orthorhombic SrCaGd2O5 (strontium calcium gadolinium oxide) [Cmcm]; GGA-PBE; E_f -3.16 eV atom⁻¹